DFT results

According to HSE06, rhombohedral Al4C3 (-3% equibiaxial strain in (10-10), other strain components zero) has a calculated minimum direct band gap of 2.797 eV.

At the HSE06 level, orthorhombic Na2 O2 Pd1 [Cmc21] shows a calculated minimum direct band gap of 3.880 eV and a mh* (harmonic average over directions) of 2.432 m₀.

According to MS2, NaCaLaBr6 [P3] (on the lattice of NaSrLaBr6) has a calculated minimum direct band gap of 3.679 eV.

According to HSEsol, orthorhombic Hf2 O8 Ti1 Zr1 [Cmm2] (+2.4% equibiaxial strain in (001), other strain components zero) has a calculated minimum direct band gap of 4.243 eV, an energy relative to the unstrained structure of 19.90 meV/atom and a ⟨σ∥⟩ (tension positive) of 10.55 GPa.

At the HSE06 level, SrLaLiSSe2 [Cmcm] shows a calculated minimum direct band gap of 2.751 eV.

According to r2SCANh, In5PAs4 [I-4m2] has a calculated minimum direct band gap of 0.635 eV.

At the HSE06 level, orthorhombic ordered In0.5Ga0.5Sb [Pmc21] shows a calculated minimum direct band gap of 0.413 eV. Experiment gives In0.5Ga0.5Sb (alloy, F-43m) a band gap of 0.43 eV.

According to RS-DDH, orthorhombic C2 N2 [Pbca] has a calculated minimum direct band gap of 8.635 eV.